Simulation summary

Cs2TaCl4F2 (space group C2/m) by r²SCAN+rVV10 -> enthalpy of formation -2.49 eV atom⁻¹
Mg13Fe (space group C2/m) by r2SCAN meta-GGA -> enthalpy of formation 0.07 eV atom⁻¹
Pd5AuIn2 (space group Pbam) by r2SCAN meta-GGA -> enthalpy of formation -0.48 eV atom⁻¹
Cs2CdH4 (space group Pnma) by r2SCAN meta-GGA -> enthalpy of formation -0.26 eV atom⁻¹